Simulation summary

According to r2SCAN meta-GGA, Ra3SiO5 (I4/mcm) has a self-trapped hole (STH) binding energy of 0.48 eV and a self-trapped hole level depth of 1.23 eV. According to r2SCAN meta-GGA, BaSr3HfSnO7S (C2/m) has a self-trapped hole (STH) binding energy of 0.37 eV and a self-trapped hole level depth of 1.52 eV. At the r²SCAN+rVV10 level, BeV2Si21O48 (C2) shows a self-trapped hole (STH) binding energy of 1.02 eV and a self-trapped hole level depth of 2.14 eV. According to r²SCAN+rVV10, CO2 (P4_2/mnm) has a self-trapped hole (STH) binding energy of 0.04 eV and a self-trapped hole level depth of 0.57 eV. According to r2SCAN meta-GGA, Cs3ReO5 (P3_121) has a self-trapped hole (STH) binding energy of 1.36 eV and a self-trapped hole level depth of 2.85 eV. According to r2SCAN meta-GGA, LiCuMgSiO4 (Pc) has a self-trapped hole (STH) binding energy of 0.71 eV and a self-trapped hole level depth of 1.60 eV. At the r²SCAN+rVV10 level, Rb3Mg3H2Br7 (Cmcm) shows a self-trapped hole (STH) binding energy of 1.29 eV and a self-trapped hole level depth of 3.95 eV. At the r2SCAN meta-GGA level, BiBO3 (P2_1/c) shows a self-trapped hole (STH) binding energy of 0.06 eV and a self-trapped hole level depth of 0.73 eV. At the r2SCAN meta-GGA level, ZnTa2O6 (P42/mnm) shows a self-trapped hole (STH) binding energy of 0.40 eV and a self-trapped hole level depth of 1.66 eV. At the r2SCAN meta-GGA level, BaHfV2O8 (C2/m) shows a self-trapped hole (STH) binding energy of 0.67 eV and a self-trapped hole level depth of 1.84 eV. According to r²SCAN+rVV10, tetragonal BaWO4 has a self-trapped hole (STH) binding energy of 0.69 eV and a self-trapped hole level depth of 2.12 eV. At the r2SCAN meta-GGA level, Ba3Hf2O6(O2) (C2/m) shows a self-trapped hole (STH) binding energy of 1.09 eV and a self-trapped hole level depth of 2.55 eV. At the r2SCAN meta-GGA level, Sr2MgAlB3O9 (P6_3/m) shows a self-trapped hole (STH) binding energy of 0.95 eV and a self-trapped hole level depth of 2.78 eV. At the r2SCAN meta-GGA level, Li2CN2 (I4/mmm) shows a self-trapped hole (STH) binding energy of 0.26 eV and a self-trapped hole level depth of 1.13 eV. At the r2SCAN meta-GGA level, Sr2AlVO6 (Fm-3m) shows a self-trapped hole (STH) binding energy of 0.17 eV and a self-trapped hole level depth of 0.78 eV. According to r2SCAN meta-GGA, scheelite ScVO4 has a self-trapped hole (STH) binding energy of 0.25 eV and a self-trapped hole level depth of 0.97 eV. According to r2SCAN meta-GGA, Na2Mo2O7 (C2/m) has a self-trapped hole (STH) binding energy of 0.86 eV, a self-trapped hole level depth of 2.41 eV and a depth of the self-trapped hole level on O of 2.41 eV. According to r2SCAN meta-GGA, orthorhombic CaTiO3 (Pnma) has a self-trapped hole (STH) binding energy of 0.48 eV and a self-trapped hole level depth of 1.34 eV. At the r²SCAN+rVV10 level, AsS3 (I2_13) (remark: no self-trapped carrier was found) shows a self-trapped hole (STH) binding energy of 0.00 eV. According to r2SCAN meta-GGA, ilmenite-type CaSnO3 has a self-trapped hole (STH) binding energy of 0.64 eV and a self-trapped hole level depth of 2.05 eV. At the r2SCAN meta-GGA level, double perovskite Rb2NaInF6 shows a self-trapped hole (STH) binding energy of 1.68 eV and a self-trapped hole level depth of 4.66 eV. According to r2SCAN meta-GGA, Rb2PaTaO6 (Fm-3m) has a self-trapped hole (STH) binding energy of 0.42 eV and a self-trapped hole level depth of 1.23 eV. According to r2SCAN meta-GGA, Sn(PO4)F (C2/c) has a self-trapped hole (STH) binding energy of 0.70 eV, a self-trapped hole level depth of 2.10 eV and a depth of the self-trapped hole level on O of 2.10 eV. At the r2SCAN meta-GGA level, CaO (P63/mmc) shows a self-trapped hole (STH) binding energy of 0.13 eV and a self-trapped hole level depth of 0.85 eV. At the r²SCAN+rVV10 level, SiS2 (P21/c) shows a self-trapped hole (STH) binding energy of 0.10 eV and a self-trapped hole level depth of 0.76 eV. At the r²SCAN+rVV10 level, Sr2GaS3 (C2/m) shows a self-trapped hole (STH) binding energy of 0.50 eV and a self-trapped hole level depth of 1.23 eV. According to r2SCAN meta-GGA, YAlO3 (R-3c) has a self-trapped hole (STH) binding energy of 0.47 eV and a self-trapped hole level depth of 1.54 eV. According to r2SCAN meta-GGA, β-Y2Si2O7 (C2/m) has a self-trapped hole (STH) binding energy of 0.95 eV, a self-trapped hole level depth of 2.55 eV and a depth of the self-trapped hole level on O of 2.55 eV. According to r2SCAN meta-GGA, Na8Al6HSi6O26F (P1) has a self-trapped hole (STH) binding energy of 1.72 eV and a self-trapped hole level depth of 3.48 eV. According to r2SCAN meta-GGA, MgZn3O4 (Pmn21) (remark: no self-trapped carrier was found) has a self-trapped hole (STH) binding energy of 0.00 eV. According to r2SCAN meta-GGA, orthorhombic Ba2SiO4 (Pnma) has a self-trapped hole (STH) binding energy of 0.72 eV and a self-trapped hole level depth of 1.94 eV. At the r²SCAN+rVV10 level, BaGeF6 (R-3) shows a self-trapped hole (STH) binding energy of 1.46 eV, a self-trapped hole level depth of 3.66 eV and an activation energy for hole hopping of 0.05 eV.